DFT results

Q: What does TASK give for Ti-on-In substitutional defect near the amorphous HfO2/amorphous In3GaZn2O8 heterointerface (site in the amorphous In3GaZn2O8 film, 0.9 Å off interface 2, CN = 6 (O)) (remark: one site in one model; shallow levels aren't counted)?
A: The equilibrium charge state over the entire bandgap of amorphous In3GaZn2O8 is 1 e.